At the PBE+rVV10L+U level, a sheet of Cr₂Br₃Cl₃ (remark: doubtful: it includes the strain energy of another functional's geometry) shows an E_mix (reference: CrBr₃ and CrCl₃ sheets of the same type) of 3.691 meV atom⁻¹.